Simulation summary

DFT-r2SCAN gives the (112̄0) surface of SrCuAs (strontium copper arsenide) (P6̄m2) (thickness t = 8.3 Å) a conduction band minimum below the vacuum level of 2.8 eV.
PBEsol+D3(BJ) predicts that a two-dimensional structure of TeAsI (P2₁/m) (1 monolayer) has a conduction band minimum below the vacuum level of 4.3 eV.